DFT results

| Formula | Functional | Remark | Result |
|---|---|---|---|
| Li3Sb(100)/MgO(100) junction | r2SCAN+rVV10 | - | interfacial work of separation 0.777 J/m²; shortest distance across the interface 1.93 Å; interface dipole (ID) 0.660 eV |
| GeSe(001)/BaSiN2(010) junction | r2SCAN+rVV10 | - | interfacial work of separation 0.307 J/m²; shortest distance across the interface 3.28 Å; interface dipole (ID) 1.80 eV |
| BaO(100)/Sr2ZnN2(001) junction, coincidence cell 2 | r2SCAN+rVV10 | - | interfacial work of separation 0.424 J/m²; shortest distance across the interface 2.71 Å; interface dipole (ID) -0.153 eV |
| CaIr2P2(10-10)/Ag3PS4(100) junction | r2SCAN+rVV10 | - | interfacial work of separation 1.60 J/m²; shortest distance across the interface 2.47 Å; interface dipole (ID) -0.843 eV |
| KMgF3(100)/Sr3V2O8(0001) junction | r2SCAN+rVV10 | - | interfacial work of separation 0.875 J/m²; shortest distance across the interface 2.04 Å; interface dipole (ID) 1.57 eV |
| CaO(100)/Ca2SnO4(101) junction | r2SCAN+rVV10 | - | interfacial work of separation 0.923 J/m²; shortest distance across the interface 2.22 Å; interface dipole (ID) -0.387 eV |
| BaSnO3(100)/cubic CuI(100) junction, coincidence cell 2 | r2SCAN+rVV10 | - | interfacial work of separation 0.834 J/m²; shortest distance across the interface 1.87 Å; interface dipole (ID) -0.232 eV |
| rhombohedral Al2O3(0001)/LuN(100) junction | r2SCAN+rVV10 | - | interfacial work of separation 2.02 J/m²; shortest distance across the interface 1.86 Å; interface dipole (ID) -0.891 eV |
| SrN6(001)/SiGe(110) junction | r2SCAN+rVV10 | - | interfacial work of separation 0.782 J/m²; shortest distance across the interface 1.77 Å; interface dipole (ID) -0.277 eV |
| Pm-3m SrTiO3(100) on I-42d CaGeN2(001) | r2SCAN+rVV10 | - | interfacial work of separation 2.38 J/m²; shortest distance across the interface 1.79 Å; interface dipole (ID) -0.0400 eV |
| WC(10-11)/Yb(100) junction | r2SCAN+rVV10 | - | interfacial work of separation 3.00 J/m²; shortest distance across the interface 2.50 Å |
| F-43m ZnSe(110) on R-3m CuInO2(11-20) | r2SCAN+rVV10 | - | interfacial work of separation 0.639 J/m²; shortest distance across the interface 1.98 Å; interface dipole (ID) 0.538 eV |
| F-43m InAs(110) on Fd-3m ZnGa2O4(110) | r2SCAN+rVV10 | - | interfacial work of separation 1.12 J/m²; shortest distance across the interface 2.16 Å; interface dipole (ID) -0.615 eV |
| TbZn(100)/LiCl(100) junction | r2SCAN+rVV10 | this method failed a lab check: work of separation | interfacial work of separation 0.932 J/m² |
| P4/nmm BiOI(001) on P4/nmm Bi2OS2(001) | r2SCAN+rVV10 | - | interfacial work of separation 0.320 J/m²; shortest distance across the interface 3.70 Å; interface dipole (ID) -0.239 eV |
| Ir(110)/HoMg(110) junction, coincidence cell 2 | r2SCAN+rVV10 | - | interfacial work of separation 5.13 J/m²; shortest distance across the interface 2.66 Å; contact potential across the interface 1.37 eV |
| Cu3Sn(021)/Li3As(0001) junction | r2SCAN+rVV10 | this method failed a lab check: work of separation | interfacial work of separation 0.922 J/m² |
| GaP(110)/hexagonal CuAlO2(10-10) junction | r2SCAN+rVV10 | - | interfacial work of separation 0.748 J/m²; shortest distance across the interface 2.03 Å; interface dipole (ID) 0.439 eV |
| CuCl(110)/CdP2(100) junction, coincidence cell 3 | r2SCAN+rVV10 | - | interfacial work of separation 0.748 J/m²; shortest distance across the interface 2.16 Å; interface dipole (ID) 0.501 eV |
| Mg2SiO4(010)/ScTaO4(010) junction | r2SCAN+rVV10 | - | interfacial work of separation 1.78 J/m²; shortest distance across the interface 1.91 Å; interface dipole (ID) -0.103 eV |
| hexagonal CdS(10-10)/MgSe2(100) junction | r2SCAN+rVV10 | - | interfacial work of separation 0.540 J/m²; shortest distance across the interface 2.67 Å; interface dipole (ID) 0.221 eV |
| AlGaN2(100) [wurtzite (11-20)]/AlInN2(010) [wurtzite (10-10)] junction | r2SCAN+rVV10 | - | interfacial work of separation 1.90 J/m²; shortest distance across the interface 1.60 Å; interface dipole (ID) -0.0427 eV |
| Au(110)/B(11-20) junction, coincidence cell 3 | r2SCAN+rVV10 | this method failed a lab check: work of separation | interfacial work of separation 2.27 J/m² |
| KMgF3(110)/ThO2(110) junction | r2SCAN+rVV10 | - | interfacial work of separation 0.932 J/m²; shortest distance across the interface 2.44 Å; interface dipole (ID) 1.62 eV |
| LaPd3(100)/Cu(100) junction, coincidence cell 4 | r2SCAN+rVV10 | - | interfacial work of separation 3.50 J/m²; shortest distance across the interface 2.52 Å; contact potential across the interface 0.298 eV |
| Ni(110)/AlN(11-20) junction, coincidence cell 3 | r2SCAN+rVV10 | this method failed a lab check: work of separation | interfacial work of separation 2.42 J/m² |
| YZn(110)/CaO(100) junction | r2SCAN+rVV10 | this method failed a lab check: work of separation | interfacial work of separation 1.08 J/m² |
| Nb4AlC3(0001)/ZrTe(10-10) junction | r2SCAN+rVV10 | - | interfacial work of separation 2.28 J/m²; shortest distance across the interface 2.79 Å; contact potential across the interface -0.0414 eV |
| Fm-3m Pd(100) on Pmc21 AlGaN2(010) [wurtzite (10-10)] | r2SCAN+rVV10 | this method failed a lab check: work of separation | interfacial work of separation 2.78 J/m² |
| GaF3(01-12)/LaBO3(101) junction | r2SCAN+rVV10 | - | interfacial work of separation 1.08 J/m²; shortest distance across the interface 1.87 Å; interface dipole (ID) 2.39 eV |
| Ba2ZnSb2(110)/MgF2(110) junction | r2SCAN+rVV10 | - | interfacial work of separation 0.559 J/m²; shortest distance across the interface 2.57 Å; interface dipole (ID) -0.888 eV |
| Fm-3m Li2O(111) on 4H SiC(0001)B, fit 3 | r2SCAN+rVV10 | - | interfacial work of separation 2.27 J/m²; shortest distance across the interface 1.65 Å; interface dipole (ID) -3.07 eV |